Within GGA-PBEsol, the (010) facet of ordered YGa₀.₅Al₀.₅N₂ (Cm) (thickness t = 3.5 Å) is found to have a computed band gap of 1.78 eV.